Computed values

| Crystal | Symmetry | Theory | Result |
|---|---|---|---|
| PtNi3O | Pm-3m | r2SCAN | Pt magnetic moment 0.15 Bohr magnetons |
| Ni14VSb | P4/mmm | r2SCAN | V magnetic moment -0.96 Bohr magnetons |
| InRhCe | P-62m | r2SCAN | Ce magnetic moment 0.84 Bohr magnetons |
| PdNi15Co4 | P4/mmm | r2SCAN | Pd magnetic moment 0.24 Bohr magnetons |
| Pd3TiLa2Sb4 | P-4m2 | r2SCAN | La magnetic moment 0.11 Bohr magnetons; Ti magnetic moment 1.09 Bohr magnetons |
| ZrTiBi | Cmcm | r2SCAN | Zr magnetic moment 0.12 Bohr magnetons; Ti magnetic moment 0.65 Bohr magnetons |
| SnSc5Ge2 | I4/mcm | r2SCAN | Sn magnetic moment -0.04 Bohr magnetons |
| Pd2Co2TiHf2As4 | Pm | r2SCAN | Ti magnetic moment -0.06 Bohr magnetons |
| GaNi12Co3 | P4/mmm | r2SCAN | Ga magnetic moment -0.03 Bohr magnetons |
| La3TiAl8 | R3m | r2SCAN | Ti magnetic moment 1.49 Bohr magnetons |
| AmLiFr2I6 | Fm-3m | r2SCAN+rVV10 | Am magnetic moment 6.02 Bohr magnetons; I magnetic moment -0.03 Bohr magnetons |
| Fe5Ta4Ti | P4/mmm | r2SCAN | Ti magnetic moment -0.67 Bohr magnetons |